{"formula": "cesium aluminum tin sulfide CsAlSn4S10", "sg": "P-1", "xc": "r2SCAN+rVV10", "theoretical E_g (freestanding monolayer) [eV]": 1.90}
{"formula": "GaSbSeSi", "sg": "R3m", "xc": "r2SCAN+rVV10", "theoretical E_g (freestanding monolayer) [eV]": 1.42}